Calculated properties

* amorphous In-Ga-Zn oxide (In:Ga:Zn = 1:4:1), Ga atom (bonded to 4 O; 3.35 Å from the defect) at an O vacancy holding one H (charge -1; as H on metal; the missing O was bonded to 1 In and 2 Ga; nearest metals Ga at 1.5 Å, In at 1.6 Å, Ga at 2.3 Å, Ga at 3.3 Å and Zn at 3.6 Å): HSE06 on r2SCAN geometries (remark: such values missed their lab check; a learned potential made the glass; metals trap two of the electrons, and in HSE06 such forms are almost never as stable as charge +1; the sign means little, as η is near 1) ⁷¹Ga QCC (C_Q) 14.8 MHz
* amorphous indium-gallium oxide (3:1 In:Ga), In atom (neighbours O at 2.08, 2.11, 2.16, 2.17 and 2.30 Å; nearest metal In at 3.33 Å; 2.34 Å from the defect) at an O vacancy (charge +1; the missing O was bonded to 3 In; nearest metals In at 2.1 Å, In at 2.3 Å, In at 2.4 Å, In at 2.8 Å and Ga at 3.7 Å): HSE06 on r2SCAN geometries (remark: a learned potential made the glass; it may ionize in a larger cell; this form is never the stable one in HSE06) local s spin magnetization inside the PAW sphere 0.024 electrons, on-site p spin magnetisation within the PAW radius 0.018 electrons, d-orbital spin population in the atom's PAW sphere 0.006 electrons